DFT results

Formula & Case & Functional & Remark & Atom-to-atom spread (1σ) of the initial-state Ga 1s shift [eV] & Minimum initial-state Ga 1s binding energy shift relative to the mean [eV] & Most positive initial-state Ga 1s chemical shift from the average binding energy of these gallium atoms [eV] \\
\hline
amorphous InGaZnO4 (cooled at 3 K/ps) & 24 Ga atoms, defect-free, quenched sample 1 & r2SCAN & not checked against measurements; a learned potential made the glass & 0.16 & -0.33 & 0.32 \\